| formula | system | theory | remark | result |
|---|---|---|---|---|
| tetragonal (P42/nmc) HfO2:Al with Al at a cation-site fraction of 12.5% and compensating V_O at an O-site fraction of 3.12% | epitaxially strained to the (001) plane of the polar phase at -2% biaxial strain, in its own lowest-energy orientation, single Hf28Al4O62 SQS | r2SCAN meta-GGA | the same calculation in r2SCAN+rVV10 missed its lab check; a more distorted form of the stress-free polar phase is lower; the tetragonal cell is distorted, and is tetragonal only on average | relative energy (polar Pca2_1 film = 0) -53.2 meV per formula unit |
| aqueous conversion of [Hg(C10H12N2O8)(H2O)]²⁻ (distorted capped trigonal prismatic, singlet, ligand bound by 2 amine N and 4 carboxyl O) to [Hg(C10H12N2O8)]²⁻ (octahedral, singlet, ligand bound by 2 amine N and 4 carboxyl O) | balanced by liquid water; ligand, in any protonation state: ethylenediaminetetraacetate | ωB97M-V/SMD//B3LYP-D4 with no outer waters | not checked against measurements | standard ΔG at 25 °C -1.1 kJ mol⁻¹ |
| reaction Cu(hfac)(vtms)* + O* → Cu(vtms)* + CF3C(O)2CHC(CF3)O* on Cu(111) | hfac: hexafluoroacetylacetonate, vtms: vinyltrimethylsilane, SiC5H12 | optB88-vdW//rev-vdW-DF2 | the same calculation in rev-vdW-DF2 missed its lab check; only an estimate, as no saddle converged | Ea relative to separately adsorbed reactants 0.79 eV |
| reaction AlH3(N(CH3)3)* → AlH2(N(CH3)3)* + H* on Ir(111) precovered with 2.5 Me-amd per nm² | 1.61 nm² cell, Me-amd: N,N'-dimethylacetamidinate | harmonic transition-state theory on optB88-vdW//rev-vdW-DF2 | the same calculation in rev-vdW-DF2 missed its lab check on clean surfaces' barriers; may be too fast, as any rise to the separated fragments isn't counted | log10 of the reactive sticking probability at 300 °C, assuming no blocking by the layer 0.0 |